At the PBE level, a neutral Ge vacancy in SnGeO4 [I-4m2] (30-atom cell) shows a mean outward relaxation of the nearest neighbours around the defect of 0.141 Å and a maximum displacement of a host atom from its unrelaxed position of 0.796 Å.
According to PBEsol, Ta2WSi6 [C222] has a volume per atom of 14.0 Å³/atom.
At the PBE level, monoclinic MgIn6HfO12 (magnesium indium hafnium oxide) [#5] shows an E_f of -1.81 eV atom⁻¹.
According to revPBE, a neutral In vacancy in rock-salt InN [Fm-3m] (32-atom cell) (remark: doubtful) has a density of electronic states g(E) within roughly 0.4 eV on either side of the Fermi level of 0.377 states/eV per atom.
At the PET-OMat-S (machine-learned potential) level, orthorhombic intermetallic Fe2W2Ni [#65] (remark: doubtful: the cell and its end members may not have kept one structure) shows a ΔE_mix vs. Fmmm Fe4Ni and Fmmm W4Ni of 76.93 meV per atom.
According to rev-vdW-DF2, the (010) surface of orthorhombic HfTaSi (hafnium tantalum silicide) [#46] (12.6 Å thin film) has a density of electronic states g(E) within roughly 0.2 eV on either side of the Fermi level of 0.804 states/eV per atom.
At the PBE level, Pt_Fe (8-fold site) in tetragonal intermetallic Fe5Rh4Co [#83] (10% Pt substitution) shows a lattice parameter a of 6.707 Å, a length of lattice vector c of 2.975 Å, an average of the 8 shortest interatomic distances from the doping site of 2.696 Å and a relative change in mean atomic volume of 1.688 %.
At the PBEsol level, triclinic Te2Se [#1] shows a calculated largest eigenvalue gap in the neighborhood of the Fermi level of 0.456 eV and a calculated energy gap between occupied and unoccupied states of 0.456 eV.
According to r2SCAN, neutral F_i in monoclinic W2Mo2Te5SSe2 [#8] (supercell size: 24 atoms, reference: pure elements) (remark: doubtful: it includes the strain energy of another functional's geometry) has a defect formation enthalpy ΔHf of -1.39 eV.
According to PBE+D3(BJ), rhombohedral Zr2TiS3Se3 [#146] has a volume per atom of 21.9 Å³/atom.
According to PBE, a (010)-oriented monoclinic In3AlGa2P3As3 surface [#8] (18.3 Å thin film) (remark: doubtful: it includes the strain energy of another functional's geometry) has an E_surf of 0.40 J m⁻².
According to r2SCAN+rVV10, an ultrathin sheet of orthorhombic stannous oxide [#31] (2 monolayers) has an energy of cleavage of 0.38 J m⁻².